DFT results

When C6H4KN3O3S (No. 19) is calculated with r²SCAN+rVV10, the elastic constant C44 is 7.3 GPa, the elastic constant C55 is 10.1 GPa and the elastic constant C66 is 13.6 GPa. We ran r²SCAN+rVV10 on C4H16Ga2MnN4S4 (C2/c) and found that its elastic constant C44 is 11.7 GPa, its elastic constant C55 is 11.7 GPa, its elastic constant C66 is 10.5 GPa, its elastic constant C15 is -1.8 GPa, its elastic constant C25 is 0.7 GPa and its elastic constant C35 is -6.0 GPa. We ran r²SCAN+U on cobalt(II) pyrovanadate (Co2V2O7) (No. 14) and found that its elastic constant C11 is 171 GPa, its elastic constant C12 is 71.7 GPa, its elastic constant C13 is 76.1 GPa, its elastic constant C22 is 182 GPa, its elastic constant C23 is 84.6 GPa and its elastic constant C33 is 179 GPa. We ran r²SCAN+rVV10 on RbYGeS4 (P21/m) (remark: elastically unstable) and found that its elastic constant C46 is -4.6 GPa.